r2SCAN+rVV10 gives charge-compensated La-doped tetragonal HfO₂ (P42/nmc) with La on 6.25% of cation sites and vacancies on 1.56% of O sites (fully relaxed, single Hf₃₀La₂O₆₃ SQS) (remark: the tetragonal cell is distorted, and is tetragonal only on average) a mean Bader charge of La of 2.15 e, a mean Bader charge of Hf of 2.73 e and a mean Bader charge of O of -1.37 e.
ωB97M-V//ωB97X-D3(BJ) gives the homogeneous gas-phase protolytic reaction between IrF₆ and N₂H₄ producing Ir(NH₂NH)F₅ and HF (remark: this method missed its lab check on transition metals' reaction enthalpies; spin-contaminated; strong spin-orbit coupling is left out) a reaction enthalpy at 298 K of -240.8 kJ/mol, a Gibbs energy of reaction at 100 °C and 1 bar of -240.7 kJ/mol, a Gibbs energy of reaction at 200 °C and 1 bar of -240.8 kJ/mol, a Gibbs energy of reaction at 300 °C and 1 bar of -241.1 kJ/mol and a Gibbs energy of reaction at 400 °C and 1 bar of -241.6 kJ/mol.
scalar-relativistic r2SCAN gives the H–Cu pair (neutral atoms, isolated) (lowest-lying state found, classical elastic scattering, repulsive part of the interaction, H initially at rest, vs. Cu lab kinetic energy) (remark: not checked against measurements) a nuclear stopping cross section (at 6404 eV) of 140 eV Å², a nuclear stopping cross section (at 19212 eV) of 201 eV Å², a nuclear stopping cross section (at 64042 eV) of 246 eV Å² and a nuclear stopping cross section (at 192125 eV) of 224 eV Å².
PBEsol ΔSCF on r2SCAN+rVV10 geometries predicts that a surface Ru atom (bonded to 6 Al and 4 Ru, and to Cl of the adsorbate; level with the adsorbate-free surface's top heavy atom; one of 2 alike) beside reacted InCl3 (split into ClIn (on Ru) and 2 × Cl (on Al and Ru)) on clean (110)-oriented RuAl surface (areal coverage of 1.00 per square nanometer) (remark: its lab check passed, but had no case like this; other products may be lower) has a core-level Ru 3d5/2 binding-energy shift (relative to the substrate's own line) of 0.00 eV.
DFT-LDA gives B/Gd co-substituted wurtzite AlN with cation-site fractions of 16.7% B and 16.7% Gd (fully relaxed, single Al₃₂B₈Gd₈N₄₈ SQS) a longitudinal sound speed along c at open circuit of 8.29 km/s.
rev-vdW-DF2 gives the splitting of SiCl₃CH₃* into CH₃* and SiCl₃* on the Mo₃Si(110) surface with silicon as the outermost layer (remark: not checked against measurements) a reaction energy (each species adsorbed separately) of -0.70 eV.
harmonic transition-state theory on RPBE//rev-vdW-DF2 gives the CH₃C(O)NC* fragmentation step giving CH₃CO* + CN* on an Cu(111) slab a log10 of the forward rate constant in s⁻¹ (200 °C) of -2.0, a log10 of the forward rate constant in s⁻¹ (300 °C) of 0.6, a log10 of the forward rate constant in s⁻¹ (400 °C) of 2.5 and a log10 of the backward rate constant in s⁻¹ (300 °C, per site at unit coverages) of 2.7.
PBE0-D3(BJ) gives the gas-phase reaction TiCl3Br → TiCl3 + Br a bond dissociation enthalpy at 298 K of 302.8 kJ/mol and a reaction entropy at 298 K and 1 bar of 136 J/(mol K).
LAK ΔSCF on r2SCAN geometries predicts that a Ga atom (neighbours O at 1.83, 1.85 and 1.87 Å; H at 1.60 Å; nearest metal Zn at 2.89 Å; 1.6 Å from the defect) at an O vacancy holding one H (charge +1; as H on metal; the missing O was bonded to 1 In and 2 Ga; nearest metals Ga at 1.7 Å, In at 2.2 Å, Ga at 2.5 Å, Zn at 3.0 Å and Ga at 3.5 Å) in low-density non-crystalline InGaZnO₄ (mass density 5.53 g/cm³) (remark: not checked against measurements; a learned potential made the glass; without the cell's charged background, about 0.2 eV higher per unit of positive charge) has a core-level Ga 2p binding-energy shift (relative to its element's mean in the defect-free film) of 0.13 eV.
r2SCAN+rVV10 predicts that the reaction HfCl4 → HfCl3* + Cl* at a full inhibitor layer of isopropanol (bound by iPrOH → C3H7O* + ½ H2; 4.0 per nm²), less one molecule per cell, on clean W(110) surface (1.48 nm² supercell) (remark: not checked against measurements; an unconfirmed saddle) has a transition-state energy (relative to the separated reactants) of -2.57 eV and a shift of the transition-state energy by the inhibitor (inhibited less uninhibited surface, each at its best site) of 0.45 eV.
TASK on r2SCAN+rVV10 geometries predicts that 2H-MoSe2 (P63/mmc) with P on 2.08% of the Se sites (6.7×10²⁰ cm⁻³) (bulk layered crystal, periodic array of neutral dopants, at the undoped r2SCAN+rVV10 lattice, no spin-orbit coupling) (remark: the same calculation in HSE06 missed its lab check) has an optical effective mass (undoped host with as many holes in rigid bands) of 0.949 m_e and a unscreened plasma energy (undoped host with as many holes in rigid bands) of 0.989 eV.
PBEsol on r2SCAN geometries gives one excess Cu atom in hydrogenated a-SiCN at 21 at.% H (mean of per-cell minimum-energy sites) (remark: not checked against measurements; the glass is a bond-switching model; the guest binds to a flaw of the glass in some cells; an electronic state is unsure; inside a band) a transition level above valence band (+2/+1) of -0.64 eV.
PBEsol on rescaled r2SCAN geometries gives H at an interstitial site in cubic WN (tungsten mononitride) [Pm3̄m] (H absorbed from H₂ gas into its preferred site, coordinated to 6 W) (remark: not checked against measurements) a solution energy (without zero-point energy) of -0.15 eV and a solution energy (with zero-point energy from r2SCAN) of -0.14 eV.
ωB97M-V//ωB97X-D3(BJ) predicts that gaseous GaMe(OMe) (name: methoxo(methyl)gallium) has a Ga 4s share of the extra electron's orbital in the relaxed anion of 32 %, a Ga 4p share of the extra electron's orbital in the relaxed anion of 28 %, a C 2p share of the extra electron's orbital in the relaxed anion of 18 %, a O 2p share of the extra electron's orbital in the relaxed anion of 7 %, a share of the extra electron's orbital in the relaxed anion that lies outside the free atoms' occupied shells of 7 % and a root-mean-square radius of the extra electron's orbital in the relaxed anion of 2.1 Å.
r2SCAN with HSE06 band edges predicts that a Ru dopant on a Ti site in rutile titanium dioxide [P4₂/mnm] (remark: less sure for a partly filled d or f shell; the host's gap is unsure) has a transition level above valence band (+4/+3) of 0.43 eV, a transition level below conduction band (+4/+3) of 2.95 eV, a transition level above valence band (+1/0) of 1.74 eV, a transition level below conduction band (+1/0) of 1.63 eV, a transition level above valence band (0/-1) of 2.15 eV and a transition level below conduction band (0/-1) of 1.23 eV.
r²SCAN predicts that interstitial H near the interface of SiO2 on Si(001) under 1.5% biaxial compression (0.5 Å into the amorphous SiO2 from interface 1, bonded to 1 Si at charge +1, bonded to 1 Si at charge -1, Fermi level at the VBM of Si, against H2 molecules) (remark: one site in one model; a lower state of another sort isn't counted; not checked against measurements) has a formation energy (charge -1) of 1.72 eV.